DFT results

- hexagonal MnPV (space group P-62m, #189): r2SCAN occupation n_3d per V atom 4.1, V 3d-band center vs. EF (occupied states) -2.41 eV, occupation n_3d per Mn atom 5.9, Mn 3d-band center vs. EF (occupied states) -2.71 eV, occupation n_3p per P atom 3.8, P 3p-band center vs. EF (occupied states) -5.53 eV
- rhombohedral Ag2Au4CaMg (space group R-3m, #166): r2SCAN (remark: elastically unstable) density 11.7 g/cm³
- triclinic La2O7Sb2 (space group P1, #1): r2SCAN shifted to the HSE06 gap direct absorption edge (α = 1 μm⁻¹) 3.82 eV, calculated absorption onset relative to the band gap 0.79 eV, direct absorption edge (α = 10 μm⁻¹) 4.61 eV, 589 nm absorption coefficient due to k-conserving transitions 0.00 per μm, photovoltaic efficiency limit of a 0.5 μm film from direct optical transitions 0.2 %
- tetragonal Hf6InMg (space group P4/mmm, #123): r2SCAN D(EF) 0.89 per eV per atom
- tetragonal CrMn2V (space group P4/mmm, #123): r2SCAN total magnetic moment per atom 0.24 μB per atom
- olivine-type Mg2Se4Si: r2SCAN mh* along b 0.67 m_e, m*h,a 0.87 m_e, mh* along c 1.7 m_e
- triclinic CsO5PTe (space group P-1, #2): r2SCAN Vzz(Te) -62.0 ×10²¹ V/m², EFG asymmetry (Te) 0.22
- monoclinic Cl5Li (space group Cm, #8): r2SCAN+rVV10 shifted to the HSE06 gap b-axis refractive index at 589 nm 1.58, refractive index at 589 nm nearly parallel to a* 1.75, refractive index (589 nm, 5° from c) 2.45
- tetragonal Ru2TiV (space group P4/mmm, #123): r2SCAN Ti 3d contribution to N(EF) in states per eV per Ti atom 0.52, V 3d contribution to N(EF) in states per eV per V atom 1.64, Ru 4d contribution to N(EF) in states per eV per Ru atom 0.42
- Ba6Au2I3Br (space group C2/m): r2SCAN+rVV10 mean net atomic charge of Ba from Bader analysis 1.24 e, mean net atomic charge of Au from Bader analysis -1.93 e, mean net atomic charge of I from Bader analysis -0.90 e, mean net atomic charge of Br from Bader analysis -0.92 e
- triclinic vanadium dioxyfluoride (space group P1, #1): r2SCAN electron density-of-states effective mass 5.9 m_e, effective density of states for electrons at room temperature 3.6e+20 per cm³, CB1–CB2 separation 0.56 eV, effective mass of holes 4.2 m_e, valence-band density-of-states effective mass 6.3 m_e, effective density of states at the valence band edge at room temperature 3.9e+20 per cm³
- monoclinic C7H6N4S3 (space group P21, #4): r2SCAN+rVV10 occupation n_3p per S atom 3.7, sulfur 3p band centre (filled states only, valence band top at zero) -4.73 eV
- hexagonal B4MgV (space group P6/mmm, #191): r2SCAN real permittivity ε′ at 633 nm 0.93, dielectric loss factor ε″ at 633 nm wavelength 13
- cubic double perovskite Ba2O6TaYb: r2SCAN effective density of states at the valence band edge at room temperature 1.8e+20 per cm³, ΔE to next VB (same spin) 0.00 eV, energy distance to the opposite-spin VBM 0.44 eV
- Sc8CuGa2 (space group C2/m): r2SCAN average Bader volume of Sc 15.7 Å³, average Bader volume of Cu 35.4 Å³, average Bader volume of Ga 35.4 Å³
- monoclinic Al2As4Ba3 (space group C2/c, #15): r2SCAN+rVV10 shifted to the HSE06 gap calculated absorption onset relative to the band gap 0.39 eV, direct absorption edge (α = 10 μm⁻¹) 2.29 eV, 589 nm absorption coefficient due to k-conserving transitions 4.7 per μm, photovoltaic efficiency limit of a 0.5 μm film from direct optical transitions 20.5 %
- tetragonal CaMg6Sc (space group P4/mmm, #123): r2SCAN Ca 3d contribution to N(EF) in states per eV per Ca atom 0.97, Sc 3d contribution to N(EF) in states per eV per Sc atom 2.01
- SrMgInSn2 (space group I-4m2): r2SCAN 450 nm reflectance 57 %, 550 nm reflectance 55 %, 633 nm reflectance 53 %, 650 nm reflectance 53 %
- triclinic GaLiMo2O8 (space group P-1, #2): r2SCAN shear modulus 31.6 GPa, Young's modulus of elasticity 80.8 GPa, Poisson's ratio (μ) 0.28, density 4.21 g/cm³, bulk modulus −V(∂P/∂V) 47.5 GPa, AU 2.2 [expt.: GaLiMo2O8 (phase not stated): density = 4.13 g/cm³ (single crystal)]
- tetragonal AuGe3Pd4Y2 (space group P-4m2, #115): r2SCAN Im ε_inter at ħω = 3 eV 9.5, Im ε_inter at ħω = 5 eV 6.9
- Ta6IrSn (space group Pm-3): r2SCAN N(EF) including spin-orbit coupling 0.94 per eV per atom
- orthorhombic Ag3Au3Cu2 (space group Immm, #71): r2SCAN occupation n_3d per Cu atom 9.8, Cu 3d-band center vs. EF (occupied states) -2.50 eV, occupation n_4d per Ag atom 9.9, Ag 4d-band center vs. EF (occupied states) -4.80 eV, occupation n_5d per Au atom 9.8, Au 5d-band center vs. EF (occupied states) -4.52 eV
- tetragonal GeNi6Se2 (space group I4mm, #107): r2SCAN mean net atomic charge of Ni from Bader analysis 0.11 e, mean net atomic charge of Ge from Bader analysis 0.21 e, mean net atomic charge of Se from Bader analysis -0.43 e
- TlAcCl4 (space group Pnma): r2SCAN+rVV10 occupation n_3p per Cl atom 5.4, chlorine 3p band centre (filled states only, valence band top at zero) -2.19 eV